dehydrated a-SiO2 (1.4 free OH nm⁻², strained and exposed Si), reaction [C4H9S]* + MoO2Cl2 → Cl* + [C4H9S]MoO2Cl at a full inhibitor layer of butanethiol (bound by BuSH → C4H9S* + H*; 0.7 per nm²), at a gas pressure of 10 Pa, in a 1.45 nm² simulation cell / transition-state theory on optB88-vdW//r²SCAN+rVV10 (remark: not checked against measurements; one patch of a glass that a learned potential made; the slab has a lower form; with estimated vibrations) / activation energy for reaction out of the adsorbed state from the Arrhenius equation at 400 °C: 1.00 eV / log10 of the first-order rate constant for reaction of the adsorbed species, in s⁻¹, at 400 °C: 4.3 / log10(k_−1/s⁻¹) for the reverse step at 400 °C: 5.7 / log10[k_des(product) (s⁻¹)] at 400 °C: 12.5 / log10 of the probability of reaction per gas-surface collision at 400 °C: -7.7
zinc-blende SiGe in F-43m, Se on Si's site, an ordered alloy, in its lowest form at each charge / DD-r²SCAN (remark: not checked against measurements) / charge-state transition level (2+/+) referenced to the VBM: 0.31 eV / pressure coefficient of the (+2/+1) transition level relative to the valence band maximum: -1 meV/GPa / d[EC − ε(+2/+1)]/dP: -16 meV/GPa
TaN (tantalum nitride) in P-6m2, Al_N center / r²SCAN (remark: not checked against measurements; may not be converged with the cell's size) / dissolution energy of Al with bulk Al and N2 as reference states: 9.92 eV
gas-phase dissociation SiCl(OMe)2 → SiCl(OMe) + OCH3 / CCSD(T)//ωB97X-D3(BJ) (remark: not checked against measurements) / bond dissociation energy at 0 K: 2.88 eV